Computed values

HSE06 ΔSCF on r²SCAN geometries predicts that a Ga atom (with a share of the trapped electrons; neighbours O at 1.85, 1.88 and 2.09 Å; nearest metal Ga at 2.52 Å; 1.67 Å from the defect) at an O vacancy holding one H (charge -1; as H on metal; the missing O was bonded to 2 Ga and 1 Zn; nearest metals Ga at 1.2 Å, Ga at 1.7 Å, Zn at 2.7 Å, Ga at 3.5 Å and Zn at 3.6 Å) in amorphous ternary oxide containing gallium and zinc in a mole ratio of 1 to 1 (remark: not checked against measurements; a learned potential made the glass; metals trap two of the electrons; without the cell's charged background, about 0.2 eV higher per unit of positive charge) has a Ga 2p core-level shift (CLS) from the mean Ga binding energy in the pristine film of 0.03 eV. DD-PBE0 on HSE06 geometries gives the magnesium-beryllium pair (Mg_Ga–Be_Ga) in beta-gallium oxide [C2/m] (charge -1, spin 1/2, on the Ga site with 4 O at a mean 1.84 Å and the Ga site with 6 O at a mean 2.00 Å, about C1 symmetry, nucleus: Ga with 4 O at 1.83 to 1.86 Å, 3.36 Å from the atom with the most spin) (remark: the isotropic part lacks core polarization) an A_iso(⁶⁹Ga) of -9.60 MHz and an anisotropic part (A∥ − a_iso)/2 of the ⁶⁹Ga hyperfine interaction of 0.46 MHz. r²SCAN on r²SCAN+rVV10 geometries predicts that reacted MoOCl4 (split into Cl2MoO (on Rh) and 2 × Cl (on Rh)) on adsorbate-free Rh(111) (coverage 1.01 × 10¹⁴ cm⁻²) (remark: other products may be lower) has a Φ (with adsorbate) of 5.26 eV. RPBE on r²SCAN geometries predicts that the recoil ejection of H from the surface of HF-modified H-Si(111) (originally one H on each top Si, 1.7 HF/nm² added) (1.15 nm² slab at 0 K, outermost H launched along the outward normal, 1 bond to substrate Si) (remark: the same calculation in r2SCAN missed its lab check on differences between elements' cohesive energies) has an unrelaxed removal energy of neutral H (all atoms fixed) of 3.71 eV. RPBE//rev-vdW-DF2 gives SiCl₂CH₃(ads) → CH₃(ads) + SiCl₂(ads) on NiSi(010) (Ni–Si termination, axis order b < a < c) (remark: not checked against measurements) a reaction energy with each species adsorbed separately of -0.46 eV. HSE06 hybrid DFT gives Al on Zr's site next to Al on Zr's site in HfZrO4 [Pc] (polar orthorhombic phase, Hf and Zr in alternate (001) planes, charge -1, spin 1/2, about C1 symmetry, nucleus: Hf with 7 O at 2.03 to 2.32 Å, 2.21 Å from the atom with the most spin) (remark: this charge is never the stable one; the isotropic part lacks core polarization) a ¹⁷⁷Hf principal hyperfine coupling constant (smallest in magnitude) of -11.0 MHz, an intermediate-magnitude principal value of the ¹⁷⁷Hf hyperfine tensor of -11.6 MHz and a ¹⁷⁷Hf HFC principal value A_ii (greatest in magnitude) of -12.5 MHz. HSE06 hybrid DFT predicts that the vacancy-magnesium pair (V_O–Mg_Hf) in ferroelectric orthorhombic hafnium oxide (charge -1, spin 1/2, on the O site with 3 Hf at a mean 2.10 Å, about C1 symmetry, nucleus: Hf with 6 O at 2.01 to 2.23 Å, 3.56 Å from the atom with the most spin) (remark: the electron may be partly the host's own) has a Voronoi spin population of the atom of 0.204 electrons, a s-orbital spin population in the atom's PAW sphere of 0.003 electrons, a p-orbital spin population in the atom's PAW sphere of 0.006 electrons and an atomic d spin population ρ_d (PAW sphere) of 0.078 electrons. GGA-PBEsol predicts that an ordered alloy with Cr substituting for 1 of 16 Ru atoms in ruthenium [P6₃/mmc] (cell formula Ru₁₅Cr, SG P6̄m2, charge 0, tensile axis [0001], other σ_ij = 0) has a true stress at 10.5% elongation of 44.3 GPa, a true stress at 11% elongation of 44.9 GPa, a true stress at 11.4% elongation of 44.6 GPa, a true stress at 11.6% elongation of 44.2 GPa, a true stress at 11.8% elongation of 44.3 GPa and a true stress at 12.1% elongation of 43.8 GPa. DLPNO-CCSD(T)/CBS//B3LYP-D4 plus ωB97M-V/SMD solvation gives the aqueous cleavage of the Si-Sb bond of SiF3-SbH2 (a cluster model of antimony-doped silicon) by HF (3 further explicit waters, etchant at 1 mol/L, associative path) (remark: this method missed its lab check) an activation free energy at 25 °C (largest rise from the reactants or any earlier minimum) of 76.5 kJ mol⁻¹ and a decadic logarithm of the Eyring–Polanyi rate per bond in s⁻¹ at 25 °C with etchant at 1 mol dm⁻³ of -0.6. B3LYP-D4/C-PCM gives the aqueous cleavage of the Si-Si bond of Si(OH)-Si at a corner of a ten-atom cage cut from silicon and capped with H, as on a (111) face (a cluster model of silicon) by F⁻ with NH4⁺ (3 further explicit waters, etchant at 1 mol/L, its parts already together, associative path) (remark: this method missed its lab check) an increase in Gibbs energy at 25 °C across the pair of points setting the barrier in ωB97M-V of 78.7 kJ mol⁻¹. r²SCAN on r²SCAN+rVV10 geometries gives an Al atom (bonded to 3 Cl, and to 2 N and Ga of the surface) of intact adsorbed AlCl3 on bare (101̄0) face of GaN (coverage 1.01 × 10¹⁴ cm⁻²) (remark: at best metastable, as a reacted form is lower) a ground-state QTAIM charge of Al of 2.41 e, a Bader atomic charge q(Al) in the core-hole final state, hole charge counted of 2.47 e and a number of electrons gained by the adsorbate on core-hole formation from Bader analysis, which overestimates the charge transfer of 0.46. r2SCAN meta-GGA predicts that an O atom (bonded to 1 Ga and 2 Zn; 3.72 Å from the defect) at interstitial H (charge -1; as H on metal; nearest metals Ga at 1.6 Å, Zn at 2.9 Å, Zn at 3.1 Å, Ga at 3.2 Å and Zn at 3.4 Å) in amorphous Ga-Zn oxide (Ga:Zn = 1:2) (remark: such values missed their lab check; a learned potential made the glass; usually not the lowest form at this charge; the sign means little, as η is near 1) has a ¹⁷O C_Q of 5.09 MHz and an electric-field-gradient (EFG) asymmetry η of 0.92. LAK on r²SCAN geometries predicts that an In atom (bonded to 5 O; 3.99 Å from the defect) at interstitial H (charge +1; as a hydroxyl; nearest metals In at 2.3 Å, Ga at 2.4 Å, Ga at 2.7 Å, In at 3.0 Å and In at 3.2 Å) in amorphous ternary oxide containing indium and gallium in a mole ratio of 2 to 1 (remark: such values missed their lab check, which had only other elements; a learned potential made the glass) has a ¹¹⁵In quadrupole coupling C_Q (eQV_zz/h) of -269 MHz. r²SCAN+rVV10 gives a Pca2_1 ZrO₂ (001) slab in vacuum (6 cation layers) (polar axis c, 1×2 cell, with 2 × (OH⁻ added on the positive face and H⁺ added on the negative face), doped with 2 N for O and 1 O vacancy per 53 Å² cell, dopants in the outermost cation layer at the polarization's negative face) (remark: not checked against measurements) a mean change on doping in the bond vectors of cation layer 1, counted from the polarization's positive face of 0.01 Å, a mean change on doping in the bond vectors of cation layer 2, counted from the polarization's positive face of 0.01 Å, a mean change on doping in the bond vectors of cation layer 3, counted from the polarization's positive face of 0.02 Å, a mean change on doping in the bond vectors of cation layer 4, counted from the polarization's positive face of 0.07 Å, a mean change on doping in the bond vectors of cation layer 5, counted from the polarization's positive face of 0.28 Å and a mean change on doping in the bond vectors of cation layer 6, counted from the polarization's positive face of 0.41 Å. HSE06 on r²SCAN+rVV10 geometries gives wurtzite ZnO with 33.3% Mn on the cation sublattice (0 GPa, one Zn₃₂Mn₁₆O₄₈ quasirandom supercell, spatially uniform +P to −P switching through P6_3/mmc) (remark: an electronic state is unsure; a structure has almost no gap, so the k-mesh may be too coarse) a calculated energy gap (at the transition state) of 0.87 eV. harmonic transition-state theory on RPBE//rev-vdW-DF2 predicts that the reaction AlH(acac)* → Al(acac)* + H* on Al/Cu-terminated θ-CuAl2(101) (acac: acetylacetonate) has a log10(k_f/s⁻¹) at 200 °C of 12.9, a log10(k_f/s⁻¹) at 300 °C of 13.1, a log10(k_f/s⁻¹) at 400 °C of 13.1 and a log₁₀(k_−1/s⁻¹), reverse step, per site with θ = 1 for each reacting adsorbate, T = 300 °C of 13.0. LAK on r²SCAN geometries gives an O atom (bonded to 3 In at 2.05 to 2.21 Å) in amorphous In-Zn oxide (In:Zn = 1:1) (defect-free, quenched sample 7) (remark: such values missed their lab check; a learned potential made the glass) a ¹⁷O C_Q of 4.91 MHz. r²SCAN+rVV10 predicts that the reaction La(CH3COO)2* + Cl* + CH3COOH(g) → La(CH3COO)3* + HCl(g) at a top La atom (originally bonded to 8 Cl) on (101̄0) LaCl₃ (periodic surface cell, 1.96 nm² in area) (remark: not checked against measurements) has a reaction energy of the ligand uptake step of -0.12 eV. RPBE//rev-vdW-DF2 gives the reaction Ir(cod)(Cp)* → Ir(Cp)* + cod* on Ir(100) (cod: 1,5-cyclooctadiene) (remark: this method puts whole depositions too far uphill) a reaction energy with each species adsorbed separately of -2.58 eV. HSE06 hybrid DFT gives the oxygen-zirconium pair (Oᵢ–Zr_Si) in α-quartz silica (energetically preferred configuration in each charge state) (remark: depends on the cell's size; not checked against measurements) a minimum eigenvalue of the elastic dipole tensor P(q = -2), electron chemical potential at the VBM (positive for a defect that expands the host) of 0.1 eV, an intermediate principal component of the defect elastic dipole in charge state -2, Fermi energy at the valence-band maximum, positive for a defect that expands the host of 9.0 eV and a largest elastic dipole eigenvalue at charge -2, Fermi energy at the valence-band maximum (positive if the lattice expands) of 17.0 eV. TASK on r²SCAN geometries predicts that SiGe (F-43m) at 6.25% Be occupancy of the Ge site (1.5×10²¹ Be atoms per cm³) (ordered alloy, neutral dopants in a periodic supercell, undoped r2SCAN lattice parameters, without SOC) (remark: not checked against measurements) has a distance of E_F below the VB edge (undoped host, equal number of holes, jellium countercharge) of 0.739 eV. r²SCAN+rVV10 gives the removal of one surface atom as Ta(g) on clean (110) surface of tantalum (periodic surface cell, 0.92 nm² in area) (remark: not checked against measurements; an upper bound) a lowest-energy removal cost among the sites examined, any ligands taken off the surface of 9.87 eV. HISS predicts that a regular Si-Si bond with added NH near the interface of Si4O5N2 on Si(001) (at a depth of 0.1 Å in amorphous Si₄O₅N₂ from interface 2) (remark: one site in one model; a metastable level in HSE06; a lower structure may be missing; the same calculation in HSE06 missed its lab check) has a thermodynamic transition level ε(+2/+1) relative to the Si valence band maximum of 0.38 eV. rev-vdW-DF2 predicts that the reaction Ru(acac)3* → Ru(acac)2* + acac* on Al-terminated RuAl(100) precovered with 2.5 CH3 per nm² (1.61 nm² cell, acac: acetylacetonate) (remark: this method missed its lab check on clean surfaces' barriers; any barrier to entering the layer is left out; DFT didn't follow the whole path) has a transition-state energy referenced to the vapor-phase reactant of -3.50 eV. DD-PBE0 on HSE06 geometries predicts that manganese incorporated on the hafnium sublattice (Mn_Hf) in zircon-type hafnium silicate (charge 0, spin 3/2, about C2v symmetry, nucleus: Si with 4 O at 1.60 to 1.64 Å, 2.66 Å from the atom with the most spin) has a Voronoi spin population of the atom of 0.004 electrons. HISS gives host Si-O bond close to the interface of an amorphous La₂O₃ film on amorphous SiO₂ (2.7 Å into the amorphous SiO2 from interface 1, total charge 0, reaction: among the atoms of Si-O + HF, a step that breaks La-F, La-O, La-O, La-O, La-F, O-Si and O-H and forms La-O, La-O, La-O, La-O, La-H, O-H and Si-F) (remark: one path at one site in one model; may include a change elsewhere in the stack; not checked against measurements) a relative energy of the initial state (zero: separated neutral site and HF gas molecule) of -1.36 eV and an energy change from the isolated neutral site and gaseous HF to the final state of -0.86 eV. r²SCAN+rVV10 predicts that the reaction O-AlMeCl* + H2O → O-AlCl(OH)* + CH4 (co-reactant's ligand exchange; following O-H* + AlMe2Cl → O-AlMeCl* + CH4; the grafted Al is bonded to one O and one OH of the surface) on hydroxylated (0001) slab of hexagonal La₂O₃ bearing 10.0 OH per square nanometer of surface (slab model with a 1.20 nm² lateral cell) (remark: this method missed its lab check on barriers; a higher saddle may lie on the way; the barrier may be largely the molecule's release from another site; the saddle covers only a later part of the step) has a ΔE‡ (from the adsorbed state) of 1.23 eV and an apparent barrier referenced to separated reactants of 0.30 eV. optB86b-vdW gives monolayer ZrSSe on monolayer ZrS₂, S-Zr-Se from the bottom, in AbC AbC stacking (site letters run upward, cations lowercase and anions uppercase, layers constrained to equal in-plane lattice constants) (remark: not checked against measurements) an electrostatic potential difference (vacuum above minus vacuum below) of -8.7 mV, an interlayer shear mode frequency in the rigid-layer approximation of 19.6 cm⁻¹ and a layer-breathing mode (LBM) frequency for rigid layers of 39.0 cm⁻¹. DFT-LDA gives centrosymmetric orthorhombic (Pbcn) HfO₂ with Sc dopants on 6.25% and W dopants on 3.12% of the metal sites (relaxed lattice parameters and positions (zero stress), one Hf₂₉Sc₂WO₆₄ SQS, no configurational averaging) (remark: not checked against measurements) a shortest cell edge in the pseudocubic setting of 4.867 Å, a length of the middle pseudocubic axis of 5.144 Å and a length of the longest pseudocubic cell edge of 5.645 Å. GGA-PBEsol predicts that a random distribution of Ag on the W sublattice of tungsten [Im3̄m] (concentration of 12.0 per 100 host sites) has a typical Ag–Ag NN distance of 2.92 Å, a typical shortest Ag–W distance for each Ag atom of 2.75 Å and a typical W–W NN distance of 2.67 Å. PW6B95-D3(BJ)//ωB97X-D3(BJ) gives the gas-phase protolysis ScCp2Cl + HCl → ScCpCl2 + CpH (remark: the same calculation in ωB97M-V missed its lab check on transition metals' reaction enthalpies) a heat of reaction ΔH at 298 K of 7.1 kJ mol⁻¹. ωB97X-D3(BJ) gives an intermediate of the gas-phase silylation RhCl(PF3)2 + SiHCl3 → Rh(SiCl3)(PF3)2 + HCl (singlet, whose only reacting bonds are the old Rh-Cl and the new Rh-Si) a S − ΣS(free reactants) at 298 K, 1 bar of -180.9 J/(mol K), a bond length d_Rh–H of the additional bond between the two reacting species of 1.56 Å, a Rh-H Mayer bond order (extra bond between the reactants) of 0.75 and a total Hirshfeld charge of the reactant 1 fragment of 0.13 e.